trigonal Al3Ni2 (space group P-3m1), Al-rich by 0.2 at.% by PBEsol + dilute-defect thermodynamics (remark: the same calculation in r2SCAN missed its lab check on diffusion in compounds; a lower path may exist) -> apparent c-axis diffusion activation energy at 300 °C, Al antisite–vacancy complex mechanism, formation plus migration 2.83 eV, apparent c-axis diffusion activation energy at 300 °C, Ni antisite–vacancy complex mechanism, formation plus migration 7.37 eV, Q2V,eff (∥ c, 300 °C), E_f,2V + Em,2V 4.44 eV, effective activation energy of Ni interstitial diffusion along the c axis at 300 °C (formation + migration) 5.82 eV
quartz (silica) (space group P3221), complex formed by silicon-site aluminum and fluorine at an interstitial site (Al_Si–F_i), charge -1, spin 1/2, about C1 symmetry, nucleus: Al with 4 O at 1.70 to 1.83 Å, part of the defect, 1.83 Å from the atom with the most spin by DD-PBE0 on HSE06 geometries (remark: the isotropic part lacks core polarization) -> ²⁷Al Fermi contact coupling A_iso -10.8 MHz, axial part b of the aluminum-27 hyperfine interaction (A∥ = A_iso + 2b) 1.73 MHz
amorphous Si3N4 with surface densities of 4.3 NH2 and 4.3 NH per nm², reaction N-H* + HfCl4 → N-HfCl3* + HCl, lateral cell area 1.16 nm², under 10 Pa of gas by transition-state theory on rev-vdW-DF2//r²SCAN+rVV10 (remark: not checked against measurements; its edge-sharing tetrahedra may be unusually reactive; one patch of a glass that a learned potential made; the slab has a lower form) -> Arrhenius activation energy for desorption of the gaseous product at 250 °C 0.38 eV, log10 k_des (k_des in s⁻¹) for the gaseous product at 250 °C 12.1
unsupported (111) nanosheet comprising 8 cationic layers of orthorhombic Pca21-Hf0.5Zr0.5O2, Ps along c, interleaved Hf and Zr atomic layers, nothing adsorbed by r²SCAN+rVV10 (remark: not checked against measurements) -> mean nearest-neighbor cation–anion distance in cation layer 7 from the polarization's positive face 2.132 Å, mean nearest-neighbor cation–anion distance in cation layer 8 from the polarization's positive face 2.115 Å
CH3OH* dissociation to CH3O* + H* at the (110) surface of molybdenum by optB88-vdW//rev-vdW-DF2 (remark: not checked against measurements) -> ΔEr (each adsorbed species calculated separately) -1.58 eV
bare amorphous InGaZnO4, In atom (in C6H15InN; bonded to 2 C and N, and to O of the surface) of reacted (3-dimethylaminopropyl)dimethylindium (split into C6H15InN (on O) and CH3 (on In)), coverage 0.86 per nm² by r²SCAN+rVV10 (remark: one small patch, and a learned potential made the glass; other products may be lower) -> shortest In-C bond distance 2.15 Å, largest bond length d(In–C) 2.18 Å, bond distance R(In–N) 2.32 Å, In(adsorbate)-O(surface) bond distance 2.15 Å, Δz above the uppermost heavy atom of the adsorbate-free surface 1.0 Å
C11b WSi2 with Cl substituted on W sites at the (114)[1-10] symmetric tilt grain boundary, solute concentration at the boundary of 1 atom/0.82 nm² by GGA-PBEsol (remark: not checked against measurements; the solute relaxes over 1 Å off that site) -> impurity segregation energy at the most favourable site with respect to a substitutional lattice site in bulk WSi2 (negative = exothermic) -2.02 eV
Si(100)-(2×1), with one H on each dimer atom, etch step (*O)(*Si)(*SiH)SiF + HF(g) + H2O(g) → (*O)(*Si)SiF2 + *SiH2 + H2O(g) (HF breaking the Si-Si dimer bond, with H2O as the proton's relay; O inserted in one of its back bonds), 1.18 nm² cell by transition-state theory on HSE06-D3(BJ)//r²SCAN+rVV10 (remark: r2SCAN+rVV10 missed its lab check on barriers) -> log10 of the kinetic constant in s⁻¹ for the adsorbed molecule passing over the barrier at 25 °C -6.7, log10 of the kinetic constant in s⁻¹ for the adsorbed molecule passing over the barrier at 250 °C 0.8, log10 of the kinetic constant in s⁻¹ for the adsorbed molecule passing over the barrier at 600 °C 4.7
N on O's site in amorphous In-Zn oxide (In:Zn = 1:5), at an O site originally bonded to Zn at 1.96 Å, Zn at 1.98 Å, Zn at 2.00 Å, In at 2.23 Å, Fermi level at the conduction band minimum, against ½N2 and ½O2 by r²SCAN (remark: a learned potential made the glass; not checked against measurements, and a related check on crystals missed; a single hole may be bound too weakly; one site in one model) -> E_f (q = 0) 4.48 eV
AlC3Ta4 MAX phase, r2SCAN lattice parameters and atomic positions by PBEsol + Boltzmann transport with a constant mean free path (remark: not checked against measurements) -> orbital MR (B ⊥ I, Bλ = 100 T nm, three-axis average) 2.1 %, orbital MR (B ⊥ I, Bλ = 1000 T nm, three-axis average) 48 %, longitudinal orbital magnetoresistance Δρ/ρ at Bℓ = 100 T nm, averaged over three axes 1.0 %, longitudinal orbital magnetoresistance Δρ/ρ at Bℓ = 1000 T nm, averaged over three axes 16 %
clean (101) facet of anatase-phase TiO2, ordered monolayer of the phosphonic acid C18H39O3P (R-PO(OH)2 → RPO3H* + H*, R = octadecyl, H* on a surface anion), packing density 5.17 molecules/nm², 2 per supercell by r²SCAN+rVV10 on rev-vdW-DF2 geometries (remark: not checked against measurements; protons moved, so the layer isn't quite the equation's product) -> average reaction energy per adsorbate (uncoated surface and gas as reference, negative = favourable) -3.57 eV
gas-phase dissociative electron attachment e⁻ + NiCl2(NCMe) → NiCl(NCMe) + Cl⁻, NCMe: acetonitrile by ωB97M-V//ωB97X-D3(BJ) (remark: not checked against measurements) -> thermodynamic threshold energy at 0 K -0.63 eV
(10-10)-cut slab of B4 (wurtzite, P63mc) ZnO with 6 cationic layers and vacuum on both sides, biaxial strain ε = +2%, bare surfaces by r²SCAN+rVV10 (remark: this method missed its lab check) -> relative change in interlayer spacing from the bulk value for cation layers 1 and 2 (layer 1 at the surface, mean of the two faces) -3.7 %, relative change in interlayer spacing from the bulk value for cation layers 2 and 3 (layer 1 at the surface, mean of the two faces) -0.6 %, relative change in interlayer spacing from the bulk value for cation layers 3 and 4 (layer 1 at the surface, mean of the two faces) -0.3 %
monoclinic (P21/c) Hf0.5Zr0.5O2 with Be on 3.12% of the cation sites and compensating vacancies on 1.56% of the O sites, stress-free, one quasi-random Zr16Hf15BeO63 cell by GGA-PBEsol (remark: not checked against measurements) -> relative energy (polar Pca2_1 phase = 0) -56.1 meV per formula unit
zinc-blende Si0.5Ge0.5, hydrogen at an interstitial site (H_i), atomically ordered alloy, minimum-energy site along the migration pathway by HSE (remark: not checked against measurements) -> relaxation volume at charge +1, Fermi level at the top of the valence band 10.8 Å^3, ΔV_rel (q = +1, EF = EC) 8.0 Å^3
gas-phase dissociative electron attachment e⁻ + PH(NHMe)2 → P(NHMe)2⁻ + H by ωB97M-V//ωB97X-D3(BJ) (remark: not checked against measurements) -> thermodynamic threshold energy at 0 K 2.77 eV
NbPd2 (space group Immm) by TASK (remark: not checked against measurements) -> spin-summed Fermi surface area 35.6 Å⁻², mean Fermi velocity vF 6.60 ×10⁵ m/s, density of states at the Fermi level 0.547 states/(eV atom)
(Al, Nb) co-doped monoclinic Hf0.5Zr0.5O2 (P21/c) with 12.5% Al and 12.5% Nb on the cation sites, cell and ions relaxed to zero stress, single Hf12Zr12Al4Nb4O64 SQS cell by HSE (remark: not checked against measurements) -> average ion-clamped dielectric constant ε∞ 4.43
gas-phase dissociative ionization e⁻ + SbH2Et → SbH2 + C2H5⁺ + 2 e⁻ by r²SCAN-D4//ωB97X-D3(BJ) (remark: not checked against measurements) -> thermodynamic threshold energy at 0 K 10.31 eV
clean Cu(111) vs. SiOCH modelled as methylated a-SiO2 with 2.8 Si-CH3/nm² and 1.4 OH/nm², initial uptake of bis(ethylcyclopentadienyl)ruthenium after the inhibitor pyrrole (100 Pa; a full layer wherever it stays), 10 Pa precursor partial pressure by transition-state theory on rev-vdW-DF2//r²SCAN+rVV10 (no better than guessing on published processes) (remark: this method missed its lab check on sticking probabilities; first steps on ideal surfaces, not a film's selectivity; one patch of a glass that a learned potential made; the limits are for a further step that takes 1 s or no time; the slab may have a lower form; this approach missed its lab check on selectivity; uptake on Cu(111) is rough; uptake on SiOCH may be too high) -> lower estimate of log10 of the relative uptake rate, Cu(111) vs. SiOCH, at T = 150 °C 12.1, lower estimate of log10 of the relative uptake rate, Cu(111) vs. SiOCH, at T = 250 °C 11.2, lower estimate of log10 of the relative uptake rate, Cu(111) vs. SiOCH, at T = 350 °C 8.9, log10(uptake rate on Cu(111) / uptake rate on SiOCH) at 150 °C, upper limit 17.2, log10(uptake rate on Cu(111) / uptake rate on SiOCH) at 250 °C, upper limit 13.0, log10(uptake rate on Cu(111) / uptake rate on SiOCH) at 350 °C, upper limit 10.4
clean tungsten (110) surface, methanethiol adsorbed, 1.13 nm² supercell by rev-vdW-DF2//r²SCAN+rVV10 (remark: this method missed its lab check on desorption) -> non-dissociative adsorption energy (negative if bound) -1.64 eV
wurtzite Al0.67Sc0.33N with Be on 2.08% of the cation sites and O on 2.08% of the anion sites, stress-free, one quasi-random Al31Sc16BeN47O cell by r²SCAN+rVV10 -> open-circuit longitudinal sound velocity along the c axis 8.80 km s⁻¹
amorphous HfO2 with 6.7×10¹⁴ OH/cm², reaction C4H10N* + H* → BuNH2 at a full inhibitor layer of butylamine (bound by BuNH2 + OH* → C4H10N* + H2O; 4.2 per nm²), 1.19 nm² supercell by transition-state theory on rev-vdW-DF2//r²SCAN+rVV10 (remark: r2SCAN+rVV10 missed its lab check on layers' densities and losses; one patch of a glass that a learned potential made) -> log₁₀ of the net reaction rate per surface site (s⁻¹) at 150 °C, side reactions ignored 5.8, log₁₀ of the net reaction rate per surface site (s⁻¹) at 250 °C, side reactions ignored 7.1, log₁₀ of the net reaction rate per surface site (s⁻¹) at 350 °C, side reactions ignored 7.9, log₁₀ of the net reaction rate per surface site (s⁻¹) at 450 °C, side reactions ignored 8.6
clean platinum (111) surface, reaction HfCp2Cl2 → C10H9Cl2Hf* + H* (by C-H scission; HfCp2Cl2 = dichlorobis(cyclopentadienyl)hafnium), 1.07 nm² supercell by r²SCAN+rVV10 (remark: not checked against measurements; its electronic state is in doubt) -> reaction energy from the separated reactants to the adsorbed products, with the surface annealed -1.92 eV